{"compound": "LiNbO2", "space_group": "P63/mmc", "system": "Ni substituting for Nb, 1 in 8", "method": "BEEF-vdW", "remark": "doubtful: the moment doesn't fit the electron count, so bands are partly filled on this k-mesh", "net spin moment of the cell [μB]": 2.876, "largest spin moment on one atom [μB]": 1.061}
{"compound": "2H-ScCuO2", "space_group": "P63/mmc", "system": "W substituting for Sc, 1 in 8", "method": "TASK", "net spin moment of the cell [μB]": 3, "largest spin moment on one atom [μB]": 2.317}